Computed values

monoclinic HfO₂(010) sandwiched between TiN(001) electrodes with an excess of 7.5 O atoms/nm², O atom (bonded to 1 Al at 1.83 Å and 2 Hf at 2.02 to 2.19 Å; bonded to the added Al; 1.9 Å into the monoclinic HfO2(010) from the electrode's outer plane) at Al on Ti's site (in the electrode's outer plane) in a stack by r2SCAN ΔSCF (remark: atoms' shifts narrowly missed their lab check; one small model of the interface) => O 1s core-level shift relative to the same atom in the defect-free structure 0.13 eV
reaction Ru(acac)2(CO)2(g) + AlH(CH3)2(g) → RuAl(s) + 2 CHCCCH(g) + 6 CO(g) + 17/2 H2(g), acac: acetylacetonate by rev-vdW-DF2 (remark: this method missed its lab check, putting depositions too far uphill) => electronic energy of reaction 16.76 eV, Gibbs free energy change at 200 °C for gaseous reactants and products each at 1 bar 5.08 eV, Gibbs free energy change at 300 °C for gaseous reactants and products each at 1 bar 3.09 eV, Gibbs free energy change at 400 °C for gaseous reactants and products each at 1 bar 1.09 eV
Cu in place of one N atom in the top plane of the TiN(100) surface, Cu relaxes off the site by RPBE on rescaled rev-vdW-DF2 geometries (remark: the same calculation in rev-vdW-DF2 missed its lab check on pure metals) => E_f(Cu_N) with μ_Cu from bulk Cu and μ_N = E(NH₃, g) − 3/2 E(H₂) 2.05 eV
zinc at the [1-10] tilt Σ3 (112) symmetric coincidence-site-lattice grain boundary in BCC W, area per solute atom of 0.74 nm² by RPBE (remark: only its sign in r2SCAN was checked against measurements) => Rice-Wang strengthening energy per solute atom (positive = strengthening, negative = embrittling), solute left at its as-cleaved site -1.33 eV
amorphous In-Ga oxide (In:Ga = 1:2), Ga atom (neighbours O at 1.81, 1.84, 1.86 and 1.87 Å; nearest metal Ga at 2.93 Å; 7.22 Å from the defect) at an O vacancy holding one H (charge 0; as H on metal; the missing O was bonded to 4 Ga; nearest metals Ga at 1.7 Å, Ga at 2.0 Å, Ga at 2.1 Å, Ga at 2.1 Å and Ga at 3.3 Å) by HSE06 on r2SCAN geometries (remark: a learned potential made the glass; this form is never the stable one in HSE06) => spin-up minus spin-down s-electron count in the atomic PAW sphere 0.003 electrons, α minus β p-electron population in the atom's PAW sphere 0.003 electrons, on-site d spin population (PAW sphere) 0.001 electrons
interstitial H near the interface of amorphous ZrO2 on amorphous Al2O3, 5.8 Å into the amorphous ZrO2 from interface 2, bonded to 1 O at charge +1, bonded to 2 Zr at charge -1 by r2SCAN (remark: one site in one model; a metastable level in HSE06; the H stays a proton, with its electrons on the stack's own atoms; the same calculation in HSE06 missed its lab check) => thermodynamic charge-state transition energy (0/-1) measured from the valence band top of amorphous ZrO₂ 2.15 eV
gas-phase ligand exchange NiH(tmeda)Cl + BH3 → NiH2(tmeda) + BH2Cl, tmeda: tetramethylethylenediamine by ωB97X-D3(BJ) (remark: a ground state's spin is unsure) => reaction entropy ΔSr (298 K, 1 bar) -5.8 J/(mol K), change in zero-point energy on reaction 4.4 kJ mol⁻¹
amorphous In-Ga oxide (In:Ga = 2:1), O atom (bonded to 2 In and 1 Ga; to 3 In and 1 Ga without the defect; 2.65 Å from the defect) at an O vacancy holding one H (charge -1; as H on metal; the missing O was bonded to 1 In and 2 Ga; nearest metals In at 1.7 Å, Ga at 1.9 Å, Ga at 2.4 Å, In at 3.2 Å and Ga at 3.4 Å) by r2SCAN (remark: such values missed their lab check; a learned potential made the glass; it may ionize in a larger cell; metals trap two of the electrons, and in HSE06 such forms are almost never as stable as charge +1) => ¹⁷O QCC (C_Q) 5.07 MHz, asymmetry parameter η of the electric field gradient tensor 0.22
β-Si3N4 (P63/m), Rh on Si's site, charge 0, spin 1/2, about Cs symmetry by HSE06 => net unpaired spin on all nitrogen atoms combined 0.39 electrons, net unpaired spin on all rhodium atoms combined 0.57 electrons, net unpaired spin on all silicon atoms combined 0.04 electrons
hydroxylated α-Al₂O₃ (0001) facet with bridge-bonded OH at a surface concentration of 15.3/nm², O atom (in C5CrO5; bonded to C; 5.4 Å above the adsorbate-free surface's top heavy atom) of the adsorbed product of the step Cr(CO)6 → Cr(CO)5* + CO, areal coverage of 0.73 per square nanometer by r2SCAN+rVV10 (remark: the product may have lower forms) => d(O–C) 1.15 Å
non-crystalline In-Ga oxide of metal composition In:Ga = 3:1, In atom (bonded to 5 O at 2.01 to 2.34 Å), defect-free, melt-quenched sample 5 by HSE06 on r2SCAN geometries (remark: such values missed their lab check, which had only other elements; a learned potential made the glass) => nuclear quadrupole interaction constant C_Q(¹¹⁵In) -363 MHz
monoclinic HfO2 (P21/c), Ba on Hf's site next to Zr on Hf's site, charge -1, spin 1/2, about C1 symmetry, nucleus: Zr with 7 O at 1.93 to 2.28 Å, part of the defect, 4.68 Å from the atom with the most spin by DD-PBE0 on HSE06 geometries (remark: this charge is never the stable one) => ⁹¹Zr quadrupole coupling constant CQ 40.3 MHz, net spin within the atom's Voronoi cell 0.000 electrons
CH₃C(O)₂CHC(CH)O adsorbed on the Ir(100) surface by optB88-vdW//rev-vdW-DF2 (remark: the same calculation in rev-vdW-DF2 missed its lab check) => ΔEf (vs. CH₄(g), H₂O(g), H₂(g)) 4.73 eV
amorphous In-Zn oxide (In:Zn = 1:2), O atom (bonded to 2 In and 2 Zn; 3.72 Å from the defect) at interstitial H (charge +1; as a hydroxyl; nearest metals Zn at 2.3 Å, Zn at 2.5 Å, In at 2.7 Å, In at 2.7 Å and In at 2.7 Å) by HSE06 on r2SCAN geometries (remark: such values missed their lab check; a learned potential made the glass) => ¹⁷O QCC (C_Q) 5.20 MHz
the reaction MoO2(acac)2* + H* → MoO2(acac)* + Hacac* on Mo(321) precovered with 7.8 H per nm², 1.67 nm² cell, Hacac: acetylacetone (enol), acac: acetylacetonate by harmonic transition-state theory on rev-vdW-DF2 (remark: this method missed its lab check on clean surfaces' barriers; the barrier may be far too high, as the path may not begin at the reactant's lowest pose; DFT didn't follow the whole path; may be too fast, as any rise to the separated fragments isn't counted) => base-10 logarithm of the per-site forward rate constant in s⁻¹ at 200 °C and unit coverages -5.4, base-10 logarithm of the per-site forward rate constant in s⁻¹ at 300 °C and unit coverages -2.1, base-10 logarithm of the per-site forward rate constant in s⁻¹ at 400 °C and unit coverages 0.2
cubic Ir-Al compound IrAl (Pm-3m, no. 221), Ir-site Ge (Ge_Ir) by r2SCAN (remark: not checked against measurements; the ideal crystal is unstable in this method) => defect formation energy of dissolved Ge, chemical potentials fixed by bulk Ge and bulk Ir 3.69 eV
hydroxylated monoclinic ZrO₂(001) with 7.5 μ-OH per nm², after adsorbing 0.9 HF/nm², 1.07 nm² supercell by RPBE//r2SCAN+rVV10 => change in vacuum level on surface modification, aligned to the potential in the slab interior 0.06 eV
gallium nitride, Fe–F defect pair (Fe_Ga–F_N), global-minimum configuration found for each charge state by DD-r2SCAN (remark: not checked against measurements) => lowest principal value of the defect elastic dipole, q = +1, Fermi energy at the valence-band maximum (expansion positive) 6.9 eV, middle eigenvalue of the elastic dipole tensor, charge state +1, EF at the valence band maximum (positive for lattice expansion) 10.7 eV, maximum eigenvalue of the elastic dipole tensor Pij for q = +1 and EF = E_VBM (positive = expansive) 11.9 eV
amorphous mixed oxide of indium, gallium and zinc in the atomic proportions 1:1:4, Zn atom (with a share of the trapped electrons; neighbours O at 1.93, 2.07 and 2.08 Å; nearest metal Zn at 2.59 Å; 1.62 Å from the defect) at an O vacancy (charge 0; the missing O was bonded to 4 Zn; nearest metals Zn at 1.6 Å, Zn at 1.7 Å, Zn at 1.8 Å, Zn at 1.8 Å and Ga at 3.5 Å) by r2SCAN (remark: not checked against measurements; a learned potential made the glass; with the core hole its sign may differ) => initial-state Zn 1s core-level binding energy shift relative to the Zn average in the defect-free film 1.26 eV, defect-induced initial-state shift in the Zn 1s binding energy of the same atom 1.17 eV
amorphous SiO₂ with 4.1 OH groups/nm², surface O atom (bonded to Si, and to Sb of the adsorbate; accepting an H bond from O; 0.7 Å below the adsorbate-free surface's top heavy atom; one of 2 alike) beside the adsorbed product of the step O-H* + O-Sb(NMe2)2* → (O)2Sb(NMe2)* + HNMe2 (earlier: Sb(NMe2)3 binds at O-H and loses NMe2 as HNMe2), areal coverage of 0.69 per square nanometer by PBEsol ΔSCF on r2SCAN+rVV10 geometries (remark: its lab check passed, but had no case like this; one small patch, and a learned potential made the glass; the surface is metastable, as it has a lower form; the product may have lower forms; less sure, as electrons probably drifted into a level that the hole pulls down) => O 1s core ionization energy (relative to the vacuum level of the surface with no adsorbate, calibrated using one experimental peak) 536.98 eV, O 1s relative binding energy (substrate line set to zero) -1.19 eV
substrate-free Hf₀.₅Zr₀.₅O₂ film 8 cation layers thick, cut parallel to the (110) plane of the monoclinic P21/c crystal, Hf and Zr on alternating planes, each surface covered with 3 NH₃ per 38 Å² cell by r2SCAN+rVV10 (remark: not checked against measurements; some molecules are loosely bound and turn easily; sensitive to the arrangement of H; the k-mesh can miss a band edge) => electron affinity χ referenced to the bulk CBM on the side with the higher vacuum level 1.22 eV, depth of the bulk conduction band minimum below vacuum on the lower-vacuum-level side 1.17 eV
GaF₃(01-12) at its fivefold site, reaction Ga* + 3 F* + 3 SiH4(g) → Ga vacancy + GaH3(g) + 3 SiH3F(g) at a top Ga atom (originally bonded to 5 F), 2.01 nm² supercell by RPBE//r2SCAN+rVV10 (remark: r2SCAN+rVV10 missed its lab check on which materials etch) => overall reaction energy, normalized per atom removed 1.01 eV
bare (100)-oriented copper surface, O atom (bonded to C, and to Cu of the surface; accepting an H bond from O) of intact adsorbed acetylacetone (enol), areal coverage of 0.99 per square nanometer by PBEsol ΔSCF on r2SCAN+rVV10 geometries (remark: not checked against measurements) => core-level O 1s binding-energy shift (relative to O bonded to C in gaseous Hacac, after adding the adsorbate-free surface's work function) -1.75 eV
monoclinic HfO2(001) on amorphous SiO2, Si atom (bonded to 3 O at 1.67 to 1.74 Å and 1 Hf at 2.82 Å; 1.3 Å from the defect's centre; 0.7 Å into the amorphous SiO2 from the interface) at an O vacancy (charge 0; 0.6 Å into the amorphous SiO2 from the interface) in a stack by HSE06 ΔSCF (remark: atoms' shifts narrowly missed their lab check; one small model of the interface; the frozen core made Si's shifts 12% too large in test molecules) => Si 2p core-level shift relative to the same atom in the defect-free structure -1.15 eV
W2C (P-31m), F migration by the interstitial mechanism, in the fastest direction, within the (001) plane, under 1 bar each of HF and H2, as if the solution stayed dilute and no compound formed by RPBE + harmonic transition-state theory on rescaled r2SCAN geometries and vibrations (remark: not checked against measurements; reaching this path from the most stable site may cost more) => log10 P (permeability in atoms/m/s, T = 100 °C) -42.1, log10 P (permeability in atoms/m/s, T = 400 °C) -15.5, log10 P (permeability in atoms/m/s, T = 800 °C) -3.1
tetragonal molybdenum disilicide (I4/mmm, no. 139), additional atom of indium, kick-out configuration on an Si site by r2SCAN => In magnetic moment 0 μB, V_rel 28.1 Å^3, minimum In-Si distance 2.58 Å, minimum In-Mo distance 2.68 Å
hydroxylated (0001) surface of wurtzite ZnO with 5.6 bridging OH groups per nm², surface O atom (bonded to H and Zn, and to Sn of the adsorbate; 0.7 Å above the adsorbate-free surface's top heavy atom) beside the adsorbed product of the step O-H* + Sn(OMe)4 → O-Sn(OMe)3* + MeOH, areal coverage of 0.92 per square nanometer by HSE06 ΔSCF on r2SCAN+rVV10 geometries (remark: its lab check passed, but had no case like this; the slab has an unscreened polarization field; the slab's own field lowers the top's lines by roughly 0.2 eV against the substrate's; the product may have lower forms) => O 1s core ionization energy (relative to the vacuum level of the surface with no adsorbate, calibrated using one experimental peak) 535.27 eV, O 1s relative binding energy (substrate line set to zero) 2.16 eV
Si dangling bond (backed by three C) with added S near the interface of nitrided SiO2 on the polar faces of 4H-SiC, Si-face 4H-SiC(0001)/nitrided SiO₂ interface 1, 0.7 Å on the 4H-SiC side by HSE06 (remark: one site in one model; the site was built around H, so may be tight; a lower structure may be missing; the passivant also bonds to other atoms; not checked against measurements) => Eb(S) at constant q = +1 (vs. free S atom, Eb > 0 means bound) 2.32 eV, S binding energy Eb (vs. free atom, positive = bound, EF at the 4H-SiC VBM) 2.32 eV
SiC (F-43m), Ga on Si's site at the perfect screw dislocation, Burgers vector 1/2⟨110⟩, line along ⟨110⟩, core structure: glide set, reconstructed with a double period, one defect per 12.3 Å of line by r2SCAN (remark: this method missed its lab check in Si) => defect–dislocation interaction energy at defect charge q = -1, with attraction counted as positive 0.57 eV, defect–dislocation interaction energy at defect charge q = 0, with attraction counted as positive 1.14 eV
P42/nmc-phase Hf₀.₅Zr₀.₅O₂ whose cation sites are 18.8% Pr and whose O sites are 4.69% vacant, the vacancies compensating the dopant, zero pressure, one Hf₁₃Zr₁₃Pr₆O₆₁ SQS by PBEsol (remark: the same calculation in r2SCAN+rVV10 missed its lab check; the tetragonal cell is distorted, and is tetragonal only on average; the cell is held, and may deform if free; the atoms moved further after the cell was relaxed, which leaves some stress; nearer to cubic than to tetragonal) => ⟨ε^S⟩, static relative permittivity 29.6, minimum principal value of the static relative permittivity tensor at fixed strain 27.6, median principal value of the static relative permittivity tensor, constant strain 29.3, highest principal static relative permittivity at constant strain 32.0
gaseous MnOCl2, name: dichlorooxomanganese by G0W0@ωB97X-D3(BJ)//ωB97X-D3(BJ) (remark: not checked against measurements) => binding energy of the occupied level numbered 13 from the HOMO, degenerate sets counted once 14.2 eV, binding energy of the occupied level numbered 14 from the HOMO, degenerate sets counted once 14.7 eV, binding energy of the occupied level numbered 15 from the HOMO, degenerate sets counted once 14.9 eV, binding energy of the occupied level numbered 16 from the HOMO, degenerate sets counted once 15.1 eV, binding energy of the occupied level numbered 17 from the HOMO, degenerate sets counted once 15.1 eV, binding energy of the occupied level numbered 18 from the HOMO, degenerate sets counted once 15.5 eV
hexagonal palladium silicide (P-62m, no. 189), Si-site Au (Au_Si), most favorable crystallographically distinct site, rich conditions limited only by the pure elements or spontaneous vacancies, no other intermetallics or compounds included by optB86b-vdW on r2SCAN geometries (remark: not checked against measurements) => solution energy of Au under Pd-rich conditions, relative to bulk Au -0.11 eV, solution energy of Au under Si-rich conditions, relative to bulk Au 1.91 eV